Calculated properties

Crystal & Space group & Functional & Result \\
\hline
CuAlBr4 & P-42c & DFT-r2SCAN & ordinary refractive index 1.857; refractive index for light polarized along the c axis 1.903 \\
orthorhombic Cu$_2$SiO$_3$ & Imm2, #44 & DFT-r2SCAN & refractive index n$_a$ (E ∥ a) 2.198; n$_b$ 2.041; refractive index for light polarized along the c axis 2.219 \\
monoclinic Ag$_2$Ga$_2$TeSe$_3$ & C2, #5 & DFT-r2SCAN & refractive index with the optical electric field at polar angle 81° from the z-axis and azimuthal angle 180° from the x-axis 2.860; n$_b$ 2.881; refractive index with the optical electric field at polar angle 9° from the z-axis and azimuthal angle 0° from the x-axis 2.903 \\
tetragonal Mg$_3$CdTe$_4$ & P$\bar{4}$m2, #115 & DFT-r2SCAN & ordinary refractive index 2.345; refractive index for light polarized along the c axis 2.330 \\
triclinic ZnGaAlTe$_2$Se$_2$ & P1, #1 & DFT-r2SCAN & refractive index with the optical electric field at polar angle 83° from the z-axis and azimuthal angle 178° from the x-axis 2.657; refractive index with the optical electric field at polar angle 61° from the z-axis and azimuthal angle 84° from the x-axis 2.677; refractive index with the optical electric field at polar angle 30° from the z-axis and azimuthal angle −80° from the x-axis 2.746 \\
monoclinic LaWBO$_6$ & P2$_1$, #4 & DFT-r2SCAN & refractive index with the optical electric field at polar angle 2° from the z-axis and azimuthal angle 180° from the x-axis 1.912; refractive index with the optical electric field at polar angle 88° from the z-axis and azimuthal angle 0° from the x-axis 1.953; n$_b$ 1.961 \\
orthorhombic Sr$_2$GaAlS$_5$ & Cmc2$_1$, #36 & DFT-r2SCAN & refractive index n$_a$ (E ∥ a) 2.308; n$_b$ 2.227; refractive index for light polarized along the c axis 2.273 \\
orthorhombic BaCaMgP$_2$ & Cmc2$_1$, #36 & r2SCAN and r2SCAN+rVV10 & refractive index n$_a$ (E ∥ a) 2.737; n$_b$ 2.755; refractive index for light polarized along the c axis 2.720 \\
tetragonal Ba$_2$Cu$_2$TeSF$_2$ & P4mm, #99 & DFT-r2SCAN & ordinary refractive index 2.491; refractive index for light polarized along the c axis 2.088 \\
trigonal In$_2$SeS & P3m1, #156 & r2SCAN and r2SCAN+rVV10 & ordinary refractive index 2.612; refractive index for light polarized along the c axis 2.356 \\
rhombohedral Zr$_2$Ru$_3$Sb$_2$ & R3m, #160 & DFT-r2SCAN & ordinary refractive index 4.890; refractive index for light polarized along the c axis 4.808 \\
orthorhombic PtSiS & Pca2$_1$, #29 & DFT-r2SCAN & refractive index n$_a$ (E ∥ a) 3.686; n$_b$ 3.691; refractive index for light polarized along the c axis 3.677 \\